1. monoclinic Ga2O3, Ga-site Li (Li_Ga), charge +1, at a 4-fold site of Ga, Cs symmetry, atom: the defect's Li, with 4 O as neighbours: RPBE at r2SCAN's lattice (remark: the ground state's spin is unsure) Einstein wavenumber ν̃_E in the stiffest direction with the remaining atoms held fixed 543 cm⁻¹
2. zinc-blende GaAs (F-43m), N on As's site next to O on As's site, charge +1, Cs symmetry, atom: the defect's N, with 4 Ga as neighbours: r²SCAN Einstein wavenumber ν̃_E in the stiffest direction with the remaining atoms held fixed 507 cm⁻¹, Einstein-oscillator wavenumber ν̃_E for one atom vibrating along its second-stiffest axis in an otherwise rigid lattice 424 cm⁻¹, ν̃_E (softest axis, all other atoms fixed) 395 cm⁻¹
3. h-BN (P63/mmc, No. 194), N–Mg defect pair (N_B–Mg_B), at the measured lattice, charge +1, C1 symmetry, atom: the defect's N, with 3 N as neighbours: HSE Einstein wavenumber ν̃_E in the stiffest direction with the remaining atoms held fixed 1235 cm⁻¹
4. C (Fd-3m), N on C's site next to N on C's site, charge 0, D3d symmetry, atom: the other of the defect's two N, with 3 C as neighbours: r²SCAN Einstein wavenumber ν̃_E in the stiffest direction with the remaining atoms held fixed 1009 cm⁻¹, Einstein-oscillator wavenumber ν̃_E for one atom vibrating along its second-stiffest axis in an otherwise rigid lattice 997 cm⁻¹, ν̃_E (softest axis, all other atoms fixed) 760 cm⁻¹
5. HfO2 (Pca21), Sc on Hf's site next to interstitial H, charge 0, C1 symmetry, atom: the defect's H, with 1 O, 1 Sc and 1 Hf as neighbours: r²SCAN Einstein wavenumber ν̃_E in the stiffest direction with the remaining atoms held fixed 3520 cm⁻¹, Einstein-oscillator wavenumber ν̃_E for one atom vibrating along its second-stiffest axis in an otherwise rigid lattice 864 cm⁻¹, ν̃_E (softest axis, all other atoms fixed) 751 cm⁻¹
6. 3C-SiC (F-43m, No. 216), B–B defect pair (B_Si–B_C), 3C polytype, charge -1, C3v symmetry, atom: the defect's B nearest to Si, with 3 Si and 1 B as neighbours: r²SCAN Einstein wavenumber ν̃_E in the stiffest direction with the remaining atoms held fixed 776 cm⁻¹, Einstein-oscillator wavenumber ν̃_E for one atom vibrating along its second-stiffest axis in an otherwise rigid lattice 774 cm⁻¹, ν̃_E (softest axis, all other atoms fixed) 539 cm⁻¹
7. Si, Li–Al defect pair (Li_i–Al_Si), charge 0, C3v symmetry, atom: the defect's Li, with 1 Al and 9 Si as neighbours: r²SCAN Einstein wavenumber ν̃_E in the stiffest direction with the remaining atoms held fixed 410 cm⁻¹, Einstein-oscillator wavenumber ν̃_E for one atom vibrating along its second-stiffest axis in an otherwise rigid lattice 380 cm⁻¹, ν̃_E (softest axis, all other atoms fixed) 377 cm⁻¹
8. AlN, vacancy–Si defect pair (v_N–Si_Al), charge 0, C3v symmetry, atom: the defect's Si, with 3 N as neighbours: HSE06 at r2SCAN's lattice Einstein wavenumber ν̃_E in the stiffest direction with the remaining atoms held fixed 446 cm⁻¹